DFT results

1. monoclinic zirconium dioxide, La-for-Zr substitution adjacent to a La-for-Zr substitution, charge -1, spin 1/2, about C1 symmetry: DD-PBE0 on HSE06 geometries (remark: this charge is never the stable one) integrated spin density summed over all La sites 0.01 electrons, integrated spin density summed over all O sites 1.03 electrons, integrated spin density summed over all Zr sites -0.03 electrons